Simulation summary

## CoNiSi2 (P21), (100) surface, 8.8 Å film
r²SCAN results
surface energy: 2.1 J/m2

## Hf1 S2 Se2 Ti1 (Pm)
PBE+D3(BJ) results
volume: 21 Å³/atom

## triiron aluminide, (110) film, approximately 8 Å thick, with Li on the outermost Fe sites
GGA-PBEsol results
work function: 3.5 eV

## WC-type tantalum arsenide
GGA-PBEsol results
density of states within about 0.2 eV of the Fermi level: 0.144 states/eV per atom